Computed values

| Compound | Case | Method | Remark | Result |
|---|---|---|---|---|
| bare NiAl(110) | surface Ni atom (bonded to 6 Al and 4 Ni, and to P of the adsorbate; 0.1 Å above the adsorbate-free surface's top heavy atom) beside intact adsorbed PCl3, coverage 1.08 per nm² | r2SCAN ΔSCF on r2SCAN+rVV10 geometries | its lab check passed, but had no case like this; at best metastable, as a reacted form is lower | E_B(Ni 2p3/2) (E_F = 0, calibrated to one experimental line) 853.36 eV; Ni 2p3/2 relative binding energy (substrate line set to zero) 0.48 eV; initial-state part of BE(Ni 2p3/2) − BE(substrate Ni 2p3/2) 0.58 eV; relaxation contribution to the Ni 2p3/2 chemical shift with respect to the substrate peak -0.10 eV |
| clean (010) face of orthorhombic NiSi (Pnma, shortest axis b) | surface Ni atom (bonded to 4 Si, and to Cl and W of the adsorbate; 0.3 Å above the adsorbate-free surface's top heavy atom) beside intact adsorbed WOCl4, coverage 0.89 per nm² | RPBE ΔSCF on r2SCAN+rVV10 geometries | its lab check passed, but had no case like this; the thin slab distorts; the surface is metastable, as it has a lower form; its calibration, in a metal, may not carry over; at best metastable, as a reacted form is lower | E_B(Ni 2p3/2) (E_F = 0, calibrated to one experimental line) 852.97 eV |